When Li2TeCl6 (Pnnm) is calculated with r2SCAN+rVV10, the minimum optical vibrational frequency is 46 cm⁻¹, the ω_min of the polar optical modes is 46 cm⁻¹ and the wavenumber span over which the real part of the dielectric function ε1 is negative, within 30 to 330 cm⁻¹ is 91 cm⁻¹.